The band of the C-H stretch of CH bonded to two C and Ru (5 modes per cell) at the reacting site after the step O-H* + RuCpEt(CO)2 → O-Ru(C5H5)(CO)2* + C2H6 on OH-terminated α-cristobalite SiO$_{2}$(101) with 4.9 single Si-OH groups per nm² (slab model with a cell area of 1.6 nm²) was studied in r2SCAN+rVV10 (remark: the product may have lower forms), where its avg. bond length (stretching bonds) equals 1.080 Å and its bond-projected interatomic force constant in Cartesian coordinates equals 34.3 eV/Å². Within r2SCAN+rVV10, a C atom (bonded to 3 H and O; one of 4 alike) of intact adsorbed Ti(OMe)4 on am-HfO$_{2}$ with a surface OH concentration of 6.7 per nm² (surface coverage 0.84 nm⁻²) (remark: one small patch, and a learned potential made the glass; a bond of the surface opens) is found to have a smallest bonded C–H distance of 1.09 Å, a distance from C to its farthest bonded H neighbor of 1.10 Å, a C-O bond distance of 1.41 Å and a perpendicular height above the outermost heavy atom of the adsorbate-free substrate of -1.2 Å.